Simulation summary

PET-OMat-S (machine-learned potential) gives Mn2Pt3Zn (P-3m1) (remark: not the ground state) a volume per atom of 14.9 A^3/atom.
r²SCAN gives LaCu2Ga (P63/mmc) an enthalpy of formation of -0.36 eV/atom.